First-principles data

According to WC, the B_i⁰ defect in orthorhombic ruthenium diboride (periodic cell with 24 atoms) has a near-Fermi-level density of states (DOS, window half-width ≈ 0.4 eV) of 0.281 states/eV per atom.

At the GGA-PBEsol level, hexagonal Se4TaW (P-6m2, hexagonal) shows a near-Fermi-level density of states (DOS, window half-width ≈ 0.4 eV) of 0.368 states/eV per atom.